Simulation summary

MACE-MPA-0 (machine-learned potential) run on Sc4Pd4SnPb (P4/mbm) finished: volume per atom = 20 A^3/atom
TASK run on Cs2NaYbCl6 (Fm-3m), +1.2% biaxial strain in the (001) plane finished: electron effective mass m* = 1.62 m0
MACE-MPA-0 (machine-learned potential) run on Pb3Mg2S5 (I4/mmm) finished: formation enthalpy = -0.8 eV/atom
TPSSh run on Cu2SrSnSe4 (I-42m), at a pressure of 6 GPa (remark: doubtful) finished: calculated band gap = 0.2 eV
SCAN0 run on In2ZrCl6 (P-31m), at 3 GPa finished: calculated lowest direct bandgap = 3.196 eV
PET-OMAD-S (machine-learned potential) run on KRhSe2 (R-3m), under uniaxial strain of -1% in the [0001] direction finished: volume per atom = 22 A^3/atom
SG4 run on Zr2MoGe2 (P4/mbm), same cell size and shape as Zr2MoSi2 finished: electronic density of states near the Fermi level (within about 0.2 eV) = 0.318 states/eV per atom
SevenNet-0 (machine-learned potential) run on TiNbCo2Si4 (P-4m2) finished: G_VRH = 38.81 GPa, polycrystalline Young's modulus (Hill) = 108.7 GPa, elastic modulus C11 = 209.5 GPa, elastic modulus C12 = 191.1 GPa, elastic modulus C13 = 144.5 GPa, elastic modulus C33 = 269.6 GPa
SOGGA run on As2S2Se (R-3m) (remark: doubtful: it includes the strain energy of another functional's geometry) finished: formation enthalpy = -0.1 eV/atom
rev-vdW-DF2 run on ordered NbPtSe2.5Te1.5 (P3m1), same cell size and shape as Ti2Pt2Se5Te3 finished: average distance from each atom to its closest neighbor = 2.638 Å, average distance from the Nb site to its 6 nearest neighbors = 2.707 Å
r²SCAN run on V3Cr5 (Cmmm) finished: electronic density of states near the Fermi level (within about 0.2 eV) = 0.582 states/eV per atom
r²SCAN run on ZrFeCo4 (F-43m), -2.4% biaxial strain in the (001) plane finished: total magnetic moment per atom = 1.4 Bohr magnetons per atom